r2SCAN+rVV10 shifted to the HSE06 gap run on HgZnCl2 in I4/mcm finished: α_dir(589 nm) = 26 per μm